Calculated properties

Q: What does HSE06 give for a vacancy of In next to a vacancy of O in InGaZnO4 (space group P2/m) (Ga and Zn ordered in rows, charge 0, spin 1/2, on the In site with 6 O at a mean 2.19 Å and the O site with 3 In and 1 Zn at a mean 2.12 Å, about Cs symmetry, nucleus: In with 6 O at 2.12 to 2.28 Å, 3.99 Å from the atom with the most spin, mean of 2 alike) (remark: the isotropic part lacks core polarization)?
A: The A(¹¹⁵In) principal value (smallest in magnitude) is -2.48 MHz, the ¹¹⁵In A-tensor principal component (middle in magnitude) is -3.18 MHz and the ¹¹⁵In hyperfine A-tensor eigenvalue with the largest absolute value is -3.27 MHz.

Task: estimate the r²SCAN on HSE06 geometries result for an Au interstitial (Au<sub>i</sub>) in quartz (silicon dioxide) (space group P3<sub>2</sub>21, No. 154) (charge +2, spin 1/2, about C2 symmetry, nucleus: Si with 4 O at 1.57 to 1.70 Å, 2.88 Å from the atom with the most spin, mean of 2 alike) (remark: the isotropic part lacks core polarization).
Answer: isotropic hyperfine constant a(²⁹Si) 6.31 MHz and axial spin-dipolar term b of the ²⁹Si A-tensor (A∥ = a<sub>iso</sub> + 2b) 0.32 MHz